Computed values

Q: What does BEEF-vdW on rescaled rev-vdW-DF2 geometries give for C in place of one Nb atom 1.2 Å below the Si-terminated NbSi2(10-12) surface (C relaxes off the site) (remark: the same calculation in rev-vdW-DF2 missed its lab check on pure metals; metastable, as the impurity lies over 1 eV lower away from the site)?
A: The substitutional defect formation energy (μ_C from gaseous CH4 minus 2 H2, μ_Nb from bulk solid Nb) is 5.85 eV and the E_seg (vs. equivalent site 4.1 Å deep, negative when this site is preferred) is -1.25 eV.

Task: estimate the DD-PBE0 on HSE06 geometries result for a vacancy of Mg in MgO [Fm-3m] (charge 0, spin 1, about D4h symmetry, nucleus: Mg with 6 O at 2.04 to 2.14 Å, 2.14 Å from the atom with the most spin, mean of 8 alike) (remark: HSE06, which gave the structure, may spread the hole too far; the isotropic part lacks core polarization).
Answer: A_iso(²⁵Mg) 1.07 MHz and b(²⁵Mg) = (A∥ − a)/2 -0.12 MHz

Q: What does PBE0-D3(BJ)//ωB97X-D3(BJ) give for gaseous [AlI3]2 (name: aluminium triiodide dimer)?
A: The vertical ionization potential is 8.72 eV.

Q: What does r2SCAN with HSE06 band edges give for interstitial Mg in cubic Sc2O3 [Ia-3] (in the growth that favours it most, with chemical potentials relative to the elements of 0 eV for Mg) (remark: a lower state may be missing; not checked against measurements)?
A: The E_form at the VBM (q = +2) is -5.76 eV, the E_form at the VBM (q = +1) is -1.13 eV, the E_form at the VBM (q = 0) is 3.84 eV and the defect formation energy at mid-gap is -0.07 eV.

Task: estimate the r2SCAN result for GaAs (F-43m) with Se on 3.7% of the As sites (8.1×10²⁰ cm⁻³) (periodic array of neutral dopants, at the undoped r2SCAN lattice, no spin-orbit coupling) (remark: not checked against measurements).
Answer: shift with doping of the lowest-lying state of the split conduction band minimum (CBM) -0.137 eV, unfolded spectral weight of the lowest component of the split conduction band minimum 89 %, change in energy on doping of the second-lowest level arising from the conduction band edge splitting 0.341 eV and fraction of conduction-band-edge spectral weight in the second lowest of the split levels 10 %

Q: What does PBEsol (partly with r2SCAN force constants) + T-matrix and Boltzmann transport give for a Se dopant on an O site in beta-gallia [#12] (orientation-averaged, 1×10²⁰ cm⁻³ neutral defects on three-coordinate oxygen sites bonded to two octahedral gallium atoms) (remark: the same calculation in r2SCAN missed its lab check; probably a little high, from the phonon mesh)?
A: The drop in κ_lat at T = 300 K is 13 % and the added lattice thermal resistivity Δ(1/κL) at 300 K is 8.6 m K/kW.

Q: What does optB88-vdW//rev-vdW-DF2 give for SiI4 adsorption on Ni-terminated δ-Ni2Si(100), axes ordered b < a < c (remark: the same calculation in rev-vdW-DF2 missed its lab check; some starts fell apart, so it may be short-lived)?
A: The energy of adsorption (negative = exothermic) is -2.04 eV and the formation energy w.r.t. HI(g) + SiH4(g) + H2(g) is -4.78 eV.

Task: estimate the HSE06 on r2SCAN geometries result for an O atom (neighbours In at 2.07 Å (which has 6 O), In at 2.07 Å (4 O), In at 2.17 Å (6 O); 3.09 Å from the defect) at an O vacancy (charge +1; the missing O was bonded to 1 In, 1 Ga and 2 Zn; nearest metals Ga at 1.9 Å, In at 2.2 Å, Zn at 2.4 Å, Zn at 2.6 Å and Ga at 3.4 Å) in amorphous InGaZnO4 (cooled at 270 K/ps) (remark: not checked against measurements; a learned potential made the glass; this form is never the stable one in HSE06).
Answer: ¹⁷O Fermi contact term -36.6 MHz, smallest-magnitude principal component of the oxygen-17 hyperfine interaction -27.6 MHz, principal value of A(¹⁷O) with the second-largest magnitude -28.3 MHz and largest-magnitude principal component of the oxygen-17 hyperfine interaction -53.8 MHz

Task: estimate the r2SCAN ΔSCF on r2SCAN+rVV10 geometries result for a surface Co atom (bonded to H and 9 Co; level with the adsorbate-free surface's top heavy atom; one of 3 alike) beside reacted SiH2I2 (split into SiH (on Co), H (on Co) and 2 × I (on Co)) on bare Co(0001) (coverage 1.19 per nm²) (remark: its lab check passed, but had no case like this; its calibration, in a metal, may not carry over; other products may be lower; about the mean of a spin-split line).
Answer: EB(Co 2p3/2) (EF = 0, calibrated to one experimental line) 778.36 eV

Q: What does optB88-vdW//r2SCAN+rVV10 give for trichloro(cyclopentadienyl)hafnium adsorbed on a full inhibitor layer of bis(dimethylamino)dimethylsilane (bound by SiMe2(NMe2)2 + H* → SiC4H12N* + C2H7N; 2.1 per nm²) on amorphous SiO2 with 4.1 OH per nm² (1.45 nm² cell) (remark: not checked against measurements; one patch of a glass that a learned potential made; the slab has a lower form)?
A: The molecular ΔE_ads (negative for binding) is -1.00 eV.

Task: estimate the r2SCAN+rVV10//rev-vdW-DF2 result for the H-elimination step cyclo[C(CH2CH3)CH2CH2CH2CHCH]* → cyclo[C(CH2CH3)CH2CH2CHCHCH]* + H* on an Ru(0001) slab (remark: not checked against measurements).
Answer: reaction energy at infinite separation of the adsorbed species -0.33 eV

Q: What does ωB97X-D3(BJ) give for gaseous WO2Cl2⁺ (doublet, cation of: dichlorodioxotungsten)?
A: The highest Hirshfeld-partitioned spin population at a single O center is 0.84 and the per-atom Cl Hirshfeld spin population is -0.01.

Task: estimate the ωB97M-V//PBE0-D3(BJ) result for the gas-phase reaction Ta(iPr)Cl4 → TaHCl4 + propene (remark: not checked against measurements; the saddle lies below the separated products).
Answer: enthalpy of activation at 298 K (one step) 96.3 kJ mol⁻¹, activation Gibbs energy ΔG‡ at 298 K and 1 bar for a single step 101 kJ mol⁻¹, activation Gibbs energy ΔG‡ at 500 K and 1 bar for a single step 103 kJ mol⁻¹ and activation Gibbs energy ΔG‡ at 700 K and 1 bar for a single step 105 kJ mol⁻¹

Task: estimate the ωB97M(2)//PBE0-D3(BJ) result for the gas-phase reaction TeI2 + H2O → TeI(OH) + HI (remark: not checked against measurements).
Answer: ΔH_298K for the reaction 93.7 kJ mol⁻¹

Q: What does rev-vdW-DF2//r2SCAN+rVV10 give for HfCl4 adsorbed on a full inhibitor layer of CF3COOH (bound by CF3COOH → C2OF3* + O* + ½ H2; 3.4 per nm²), less one molecule per cell, on bare tungsten(110) (in-plane cell area 1.48 nm²) (remark: not checked against measurements)?
A: The molecular ΔE_ads (negative for binding) is -1.14 eV.

Q: What does rev-vdW-DF2 give for AlCl* and CH3CH(CH2)CH3* formation from Al(CH3CH(CH2)CH3)Cl* on the NiAl(110) surface terminated by aluminum and nickel?
A: The aluminum-carbon distance in the activated complex (bond being broken) is 3.08 Å, the magnitude of the TS imaginary frequency with the slab atoms held fixed is 43 1/cm, the transition-state net Bader charge of the adsorbate is 0.03 e and the ZPE correction to the forward barrier is -0.05 eV.

Q: What does LDA give for zinc- and titanium-codoped wurtzite AlN, with 16.7% and 16.7% of cation sites occupied, respectively ((0001) growth plane, +3% biaxial strain, disorder represented by a single quasi-random Al32Zn8Ti8N48 supercell) (remark: the same calculation in HSE06 missed its lab check)?
A: The computed band gap (counting any defect levels) is 1.26 eV.

Task: estimate the ωB97M-V//ωB97X-D3(BJ) result for a reaction intermediate of ScCl3 + AlH(CH3)2 → ScHCl2 + Al(CH3)2Cl (ligand exchange, gas phase) (on the singlet surface, new bonds made with the old ones still present) (remark: not checked against measurements).
Answer: enthalpy relative to the separated reactants at 298 K -154.0 kJ mol⁻¹

Task: estimate the r2SCAN result for an O atom (bonded to 3 In and 1 Ga; 2.93 Å from the defect) at an O vacancy (charge 0; the missing O was bonded to 2 In and 1 Ga; nearest metals Ga at 1.6 Å, In at 1.9 Å, In at 2.6 Å, In at 3.5 Å and In at 3.7 Å) in amorphous In-Ga-Zn oxide (In:Ga:Zn = 3:1:1) (remark: not checked against measurements; a learned potential made the glass; it may ionize in a larger cell; with the core hole its sign may differ).
Answer: O 1s XPS binding energy shift (initial-state approximation) referenced to the mean of all O sites in the defect-free film -0.17 eV and initial-state oxygen 1s core-electron binding energy minus that of the same atom without the defect -0.05 eV

Task: estimate the r2SCAN result for interstitial Pd in PdSi [Pnma] (remark: this method missed its lab check on diffusion in compounds).
Answer: migration barrier along the a axis 1.54 eV, total activation enthalpy of diffusion along [100], ΔHf + ΔHm, at stoichiometry and 300 °C 3.63 eV, migration barrier along b 1.35 eV, b-axis diffusion activation energy, E_f + Em, stoichiometric crystal at 300 °C 3.45 eV, activation energy for migration along [001] 1.54 eV and c-axis diffusion activation energy Q, E_f + Em, stoichiometric composition at 300 °C 3.63 eV

Task: estimate the r2SCAN result for an O atom (bonded to 2 In and 2 Zn; 3.82 Å from the defect) at interstitial H (charge +1; as a hydroxyl; nearest metals Zn at 2.5 Å, Zn at 2.6 Å, Zn at 2.6 Å, Zn at 2.9 Å and Zn at 3.0 Å) in a-In–Ga–Zn–O with cation ratio In:Ga:Zn = 1:1:2 (remark: not checked against measurements; a learned potential made the glass; includes a lasting rearrangement of the glass; without the cell's charged background, about 0.2 eV higher per unit of positive charge; with the core hole its sign may differ).
Answer: O 1s XPS binding energy shift (initial-state approximation) referenced to the mean of all O sites in the defect-free film 0.17 eV and initial-state oxygen 1s core-electron binding energy minus that of the same atom without the defect 0.04 eV

Q: What does HSE06 give for interstitial Si in In3AlAs4 [P-43m] (an ordered alloy)?
A: The minimum Si–As interatomic distance in charge state +2 is 2.54 Å.

Q: What does r2SCAN+rVV10 give for 1,3-diisopropylimidazol-2-ylidene adsorbed on amorphous Si3N4 with 4.3 NH2 and 4.3 NH per nm² (2.33 nm² cell) (remark: not checked against measurements; one patch of a glass that a learned potential made; the slab has a lower form)?
A: The molecular ΔE_ads (negative for binding) is -1.09 eV.

Q: What does a collision-limit estimate on ωB97M-V//PBE0-D3(BJ) give for the gas-phase reaction GaCl2Br → GaCl2 + Br (remark: not checked against measurements)?
A: The upper bound on log10(k∞/s⁻¹) at 200 °C is -20.2, the upper bound on log10(k∞/s⁻¹) at 300 °C is -13.8 and the upper bound on log10(k∞/s⁻¹) at 400 °C is -9.3.